| Compound | Symmetry | Functional | net magnetic moment μ [μ_B/atom] |
|---|---|---|---|
| MgZr | Pm-3m | r²SCAN | 0.00 |